DFT results

DFT (r2SCAN) gives Mg4Pd2Zn3 [P-3m1] a bare Drude plasma energy of 7.18 eV, a lowest bare plasma energy over all polarisations of 6.37 eV, a lowest plasmon energy ħω_pl of 12.07 eV, a Q_LSP (−ε′/ε″) at 633 nm of 0.23, an opaque-surface solar absorptance α_sol of 25 % and a visible light transmittance of a 10 nm film of 17 %.
DFT (r2SCAN) predicts that VFeCoSn [F-43m] has a bare Drude plasma energy of 2.70 eV, a lowest plasmon energy ħω_pl of 19.31 eV, a Q_LSP (−ε′/ε″) at 633 nm of 0.00, an opaque-surface solar absorptance α_sol of 43 %, a visible light transmittance of a 10 nm film of 20 % and an average interband dielectric loss factor ε″ over the 800–2500 nm band of 35.